Simulation summary

crystal & symmetry & case & theory & result & measured \\
\hline
ThTe₂I₂ & P1̄, triclinic & light: 520, lifetime: 1, gap: HSE06, bands: semilocal & a photovoltaic cell's simulation (drift-diffusion, with HSE06's gap and AMSET on r2SCAN's bands) & optical-to-electrical conversion efficiency under 520 nm laser irradiation 33.0 %; PV cell open circuit voltage under laser light (λ = 520 nm) 1.33 V; short-circuit current density Jsc normalized to laser irradiance at 520 nm 359 mA/W; FF (laser, λ = 520 nm) 69 % & - \\
In₃AsS₆ & C2, monoclinic & - & r2SCAN+rVV10 & atomic volume 22.1 A^3/atom & - \\
TiCuBiO₄ & P2₁/c, monoclinic & - & r2SCAN+rVV10 & computed minimum direct band gap 0.99 eV & - \\
Cu₃NiCo₂As₃ & C2/m, monoclinic & - & r2SCAN+rVV10 & maximum on-site magnetic moment 1.39 μB; μ_0M_s 0.00 T; magnitude of the spin polarization at the Fermi level 0.00 %; lowest energy among non-FM spin configurations, referenced to FM -13 meV per magnetic atom & - \\
ScY₃O₆ & R3̄, rhombohedral & compare: mixture & BEEF-vdW & BEEF-vdW formation energy -3.627 eV atom⁻¹; formation energy uncertainty from the BEEF-vdW ensemble 0.335 eV atom⁻¹; ensemble spread of the energy of decomposition into competing phases 2 meV/atom; ensemble probability of stability against decomposition into its competing phases 92 % & - \\
Hf2ZrTaFe8 & P3m1 & (10-11) surface & DFT-r2SCAN & surface energy γ 2.65 J/m² & - \\
Ho₂S₃O₁₂ & P2/c, monoclinic & - & r2SCAN+rVV10 & crystallographic density Dx 4.70 g cm⁻³; energy above the convex hull of competing phases 55 meV/atom & Ho2S3O12 (phase not stated): density = 3.83 g/cm³ (296 K, sample not very pure, pycnometry) \\
CaNiN (calcium nickel nitride) & P4₂/mmc, tetragonal & (001) facet, no spin & DFT-PBEsol & surface energy γ 1.43 J/m² & - \\